First-principles data

Formula  Space group  Case  Method  Result
CoNiSb$_6$  C2/m, monoclinic  biaxial ε$_∥$ = -2%, (001) plane  PBE  lattice constant a 12.70 Å; b lattice parameter 8.995 Å; c-axis lattice parameter 9.159 Å; crystallographic density D$_x$ 7.467 g cm⁻³; average nearest-neighbour interatomic distance 2.526 Å; shortest Sb–neighbor distance in the first coordination shell 2.511 Å
Al$_3$P$_2$As  P3m1, trigonal  uniaxially strained by -1.5% along [1$\bar{1}$00]  PBE  cell volume per atom 21.6 A^3/atom
SnPtS$_2$Se$_2$  -  2D sheet, isotropic in-plane strain of +2.4%  RPBE  directional harmonic mean hole mass ⟨1/m$_h$*⟩⁻¹ 0.507 m_0
Co$_5$Pt$_3$Ni$_2$  P4/mmm, tetragonal  -  PET-OMat-S (machine-learned potential)  elastic constant C$_{44}$ 132.1 GPa; ν (Hill average) 0.172; polycrystalline longitudinal elastic wave velocity v$_l$ 4.402 km s⁻¹; polycrystalline transverse sound velocity 2.772 km s⁻¹; Debye temperature derived from elastic moduli 392.2 K